A vacancy of Ga in wurtzite GaN (space group P63mc) (charge -2, spin 1/2, about Cs symmetry, nucleus: Ga with 4 N at 1.95 to 1.96 Å, 3.49 Å from the atom with the most spin) was studied in PBEsol on HSE06 geometries, where its CQ(⁶⁹Ga) equals 2.47 MHz and its local spin population from Voronoi analysis equals -0.001 electrons.
The N interstitial (N_{i}) in beta-Ga2O3 (charge +2, spin 1/2, about C1 symmetry, nucleus: Ga with 3 O at 1.79 to 1.82 Å and 1 N at 1.98 Å, 1.98 Å from the atom with the most spin) was studied in r²SCAN on HSE06 geometries, where its CQ(⁶⁹Ga) equals 56.0 MHz and its local spin population from Voronoi analysis equals -0.002 electrons.
The W-vacancy pair (WIn–VIn) in GaInO4Zn (space group P2/m) (Ga and Zn ordered in rows, charge +2, spin 1, on the In site with 6 O at a mean 2.19 Å and the In site with 6 O at a mean 2.19 Å, about C2 symmetry, nucleus: Ga with 5 O at 1.87 to 2.21 Å, 3.83 Å from the atom with the most spin, mean of 2 alike) was studied in PBEsol on HSE06 geometries, where its CQ(⁶⁹Ga) equals 8.79 MHz and its local spin population from Voronoi analysis equals -0.001 electrons.